Computed values

| crystal | space group | theory | p-type dopability limit above the valence band edge [eV] | upper limit of the Fermi level under n-type doping, measured down from the CBM [eV] |
|---|---|---|---|---|
| triclinic CdGe3O7 | P-1 | the study of doping limits (r2SCAN, against HSE06's band edges) | 1.58 | -0.41 |